Computed values

r²SCAN gives a substitutional N impurity at the C site (N_C) in tetragonal Ti2CO in I41/amd, tetragonal (1 in 8) a DOS within ~0.4 eV of E_F of 0.378 states/eV per atom.

r²SCAN gives triclinic Rb6Ag3Cr3Se2Cl16 in P1, triclinic (close pair) a closest separation of the Se atom pair of 2.361 Å.

HSE gives the (11-20) rhombohedral B2NP surface in R3m, rhombohedral (4.4 Å film) (remark: doubtful: it includes the strain energy of another functional's geometry) a surface energy γ of 1.05 J/m2.

r²SCAN+rVV10 predicts that the (001) tetragonal CoCu8 surface in I4/mmm, tetragonal (5.3 Å film) (remark: doubtful) has a DOS within ~0.2 eV of E_F of 0.456 states/eV per atom.

r²SCAN predicts that a substitutional Al impurity at the Ir site (Al_Ir) in tetragonal Cs2IrCl4Br2 in I4/mmm, tetragonal (1 in 4) has an a of 7.579 Å, a unit-cell parameter c of 9.904 Å, a mean dopant–neighbour distance over the 6 closest atoms of 2.410 Å and a relative change in volume per atom of 0.205 %.

r²SCAN+rVV10 predicts that a two-dimensional crystal of monoclinic TaMoS3Te in P2/m, monoclinic (3 layers) has an average distance from each atom to its closest neighbor of 2.472 Å, a height difference Δz between the highest and lowest atoms of 16.72 Å and an average spacing between neighboring layers of 6.553 Å.

HSE gives tetragonal IrRh2 in I41/amd, tetragonal (remark: doubtful: it includes the strain energy of another functional's geometry) an E_f of -0.01 eV atom⁻¹.

rev-vdW-DF2 gives monoclinic Ti5NbNi6Ag3 in Cm, monoclinic (close pair) a DOS within ~0.4 eV of E_F of 0.866 states/eV per atom.

r²SCAN predicts that RbCuTe3 in C2/c has a DOS within ~0.4 eV of E_F of 0.344 states/eV per atom.

HSE gives a substitutional H impurity at the O site (H_O) (2-fold site) in monoclinic In2Ti2O7 in C2/m, monoclinic (1 in 21) a calculated largest eigenvalue gap in the neighborhood of the Fermi level of 3.753 eV, a calculated HOMO-LUMO gap of 0.581 eV, a net spin magnetic moment per cell of 1 μB and a maximum site-projected spin moment of 0.402 μB.

r²SCAN predicts that a neutral vacancy on the Ni sublattice (V_Ni) in monoclinic Cu2NiSnO4 in P2/m, monoclinic (32-atom cell) has a net spin magnetic moment per cell of 4 μB and a maximum site-projected spin moment of 1.611 μB.

HSE gives LaYRuPd in F-43m a DOS within ~0.4 eV of E_F of 0.435 states/eV per atom.

HSE gives the (010) surface of InAl4As3Sb2 in Cm (8.4 Å film) a surface energy γ of 0.62 J/m2.

GGA-PBEsol predicts that a substitutional Ag impurity at the Cu site (Ag_Cu) (site 2 of 2) in orthorhombic Cu3Al in Pmmn, orthorhombic (1 in 24) has a substitution energy of 0.48 eV.

r²SCAN gives the neutral O interstitial (O_i) in tetragonal La2Pd4InGe3 in P-4m2, tetragonal (30-atom cell, from the pure elements) an E_f of -2.72 eV.

r²SCAN+rVV10 predicts that a substitutional Ag impurity at the Ni site (Ag_Ni) in B2 nickel monoaluminide in Pm-3m, cubic (1 in 16) has a substitution energy of 1.78 eV.

GGA-PBEsol predicts that the (100) monoclinic La3NOS2 surface in C2/m, monoclinic (7.8 Å film) has a surface energy γ of 1.30 J/m2.

HSE gives a substitutional Sb impurity at the Se site (Sb_Se) (next to 1 Cd and 3 Hg) in trigonal Cd2HgSSe2 in P3m1, trigonal (1 in 8) (remark: doubtful) a calculated largest eigenvalue gap in the neighborhood of the Fermi level of 0.362 eV, a net spin magnetic moment per cell of 0.000 μB and a maximum site-projected spin moment of 0.000 μB.

r²SCAN gives neutral antisite Zn on the Au sublattice (Zn_Au) in tetragonal Zr2AuZn in P4/mmm, tetragonal (32-atom cell) a mean radial shift ⟨Δr⟩ of the defect's first neighbours (negative if inward) of -0.027 Å and a maximum host-atom displacement of 0.070 Å.

vdW-DF predicts that the (010) double perovskite La2ZnPtO6 surface (5.7 Å film) (remark: doubtful: it includes the strain energy of another functional's geometry) has a surface energy γ of 1.36 J/m2.

HSE gives trigonal Mg2CdZnSe4 in P3m1, trigonal a calculated largest eigenvalue gap in the neighborhood of the Fermi level of 2.298 eV and a calculated HOMO-LUMO gap of 2.298 eV.

GW (G0W0 from r²SCAN) predicts that a sheet of WMoS2Te2 in P2/m (3 layers) has a calculated direct band gap of 1.806 eV.

DFT-LDA predicts that a sheet of Ni2SnTe2 in P63/mmc (1 layer) has a DOS within ~0.2 eV of E_F of 0.545 states/eV per atom.

r²SCAN predicts that a substitutional H impurity at the O site (H_O) (site 1 of 4) in orthorhombic Sr3Sn2O7 in Cmcm, orthorhombic (1 in 28) has a substitution energy of 5.03 eV.